DFT results

Task: estimate the PBE result for a sheet of Bi2Sb2SeSTe4.
Answer: mixing enthalpy ΔH_mix with respect to BiSbSeTe2 and BiSbSTe2 in the same 2D structure -2.239 meV atom⁻¹

Q: What does PET-OMat-S (machine-learned potential) give for a Sb atom occupying a Si lattice site (Sb_Si) in MnSiN2 in Pna21, #33 (1/8 substitution)?
A: The substitutional energy is 4.99 eV.